Computed values

LaPtSbO6 (P312) by r2SCAN -> frequency of the most intense IR-active phonon 497 1/cm, IR intensity of the most intense mode 2187 km/mol, total IR intensity 6159 km/mol, maximum polar-mode LO frequency ωLO 685 1/cm
BiNiB3O7 (Aem2) by r2SCAN+U and HSE06 -> frequency of the most intense IR-active phonon 1129 1/cm, IR intensity of the most intense mode 3697 km/mol, total IR intensity 11751 km/mol, maximum polar-mode LO frequency ωLO 1316 1/cm
MgInAlSe₄ (I4̄) by r2SCAN+rVV10 and r2SCAN -> frequency of the most intense IR-active phonon 370 1/cm, IR intensity of the most intense mode 564 km/mol, total IR intensity 1881 km/mol, maximum polar-mode LO frequency ωLO 392 1/cm
Na₃Y₃(BO₃)₄ (P6₃mc) by r2SCAN -> frequency of the most intense IR-active phonon 1326 1/cm, IR intensity of the most intense mode 4660 km/mol, total IR intensity 17364 km/mol, maximum polar-mode LO frequency ωLO 1409 1/cm
Ba₃GaS₄Cl (Pnma) by r2SCAN+rVV10 and r2SCAN -> frequency of the most intense IR-active phonon 384 1/cm, IR intensity of the most intense mode 437 km/mol, total IR intensity 2792 km/mol, maximum polar-mode LO frequency ωLO 414 1/cm
PbIBr (lead bromide iodide) (Pnma) by r2SCAN+rVV10 and r2SCAN -> frequency of the most intense IR-active phonon 43 1/cm, IR intensity of the most intense mode 183 km/mol, total IR intensity 460 km/mol, maximum polar-mode LO frequency ωLO 145 1/cm
Sr₂TiO₃F₂ (P4/nmm) by r2SCAN -> frequency of the most intense IR-active phonon 311 1/cm, IR intensity of the most intense mode 3189 km/mol, total IR intensity 6295 km/mol, maximum polar-mode LO frequency ωLO 893 1/cm
Ba₂YO₃F (P4/nmm) by r2SCAN -> frequency of the most intense IR-active phonon 244 1/cm, IR intensity of the most intense mode 1275 km/mol, total IR intensity 4507 km/mol, maximum polar-mode LO frequency ωLO 617 1/cm
Na4Mg(SCN)6 (P-31c) by r2SCAN -> frequency of the most intense IR-active phonon 2149 1/cm, IR intensity of the most intense mode 5182 km/mol, total IR intensity 8002 km/mol, maximum polar-mode LO frequency ωLO 2173 1/cm
Ba₅P₄ (Pnma) by r2SCAN+rVV10 and r2SCAN -> frequency of the most intense IR-active phonon 159 1/cm, IR intensity of the most intense mode 1257 km/mol, total IR intensity 4396 km/mol, maximum polar-mode LO frequency ωLO 368 1/cm
HfZr₂S₆ (C2/m) by r2SCAN+rVV10 and r2SCAN -> frequency of the most intense IR-active phonon 161 1/cm, IR intensity of the most intense mode 3231 km/mol, total IR intensity 6760 km/mol, maximum polar-mode LO frequency ωLO 345 1/cm
SrMgGe (Pnma) by r2SCAN -> frequency of the most intense IR-active phonon 234 1/cm, IR intensity of the most intense mode 194 km/mol, total IR intensity 1084 km/mol, maximum polar-mode LO frequency ωLO 258 1/cm
K2NiF6 (Fm-3m) by r2SCAN+U -> frequency of the most intense IR-active phonon 655 1/cm, IR intensity of the most intense mode 734 km/mol, total IR intensity 1053 km/mol, maximum polar-mode LO frequency ωLO 688 1/cm
K2FeF5 (C2/m) by r2SCAN+U and HSE06 -> frequency of the most intense IR-active phonon 475 1/cm, IR intensity of the most intense mode 388 km/mol, total IR intensity 1876 km/mol, maximum polar-mode LO frequency ωLO 574 1/cm
CuFeTeO₆ (P4₂nm) by r2SCAN+U and HSE06 -> frequency of the most intense IR-active phonon 452 1/cm, IR intensity of the most intense mode 2649 km/mol, total IR intensity 9302 km/mol, maximum polar-mode LO frequency ωLO 736 1/cm
CaTi₅O₁₁ (Pnma) by r2SCAN -> frequency of the most intense IR-active phonon 435 1/cm, IR intensity of the most intense mode 3874 km/mol, total IR intensity 32321 km/mol, maximum polar-mode LO frequency ωLO 922 1/cm
Pb₂PdBr₆ (P2₁/c) by r2SCAN+rVV10 and r2SCAN -> frequency of the most intense IR-active phonon 36 1/cm, IR intensity of the most intense mode 164 km/mol, total IR intensity 1043 km/mol, maximum polar-mode LO frequency ωLO 250 1/cm
MnH₂CPO₆ (C2/m) by r2SCAN+U and HSE06 -> frequency of the most intense IR-active phonon 3125 1/cm, IR intensity of the most intense mode 5052 km/mol, total IR intensity 12199 km/mol, maximum polar-mode LO frequency ωLO 3262 1/cm
alpha-mercuric sulfide by r2SCAN+rVV10 and r2SCAN -> frequency of the most intense IR-active phonon 110 1/cm, IR intensity of the most intense mode 127 km/mol, total IR intensity 455 km/mol, maximum polar-mode LO frequency ωLO 358 1/cm
ZrTiO₄ (zirconium titanate) (P2₁2₁2) by r2SCAN -> frequency of the most intense IR-active phonon 133 1/cm, IR intensity of the most intense mode 1750 km/mol, total IR intensity 11155 km/mol, maximum polar-mode LO frequency ωLO 806 1/cm
SrZnHf₂N₄ (Cmcm) by r2SCAN -> frequency of the most intense IR-active phonon 198 1/cm, IR intensity of the most intense mode 2169 km/mol, total IR intensity 13408 km/mol, maximum polar-mode LO frequency ωLO 788 1/cm
Sr2CaS3 (P-3m1) by r2SCAN+rVV10 and r2SCAN -> frequency of the most intense IR-active phonon 209 1/cm, IR intensity of the most intense mode 929 km/mol, total IR intensity 2279 km/mol, maximum polar-mode LO frequency ωLO 320 1/cm
hexagonal bismuth(III) phosphate (P3₁21) by r2SCAN -> frequency of the most intense IR-active phonon 974 1/cm, IR intensity of the most intense mode 2279 km/mol, total IR intensity 6117 km/mol, maximum polar-mode LO frequency ωLO 1136 1/cm
Sr₂FeTaO₆ (P2₁/c) by r2SCAN+U and HSE06 -> frequency of the most intense IR-active phonon 211 1/cm, IR intensity of the most intense mode 2360 km/mol, total IR intensity 12985 km/mol, maximum polar-mode LO frequency ωLO 755 1/cm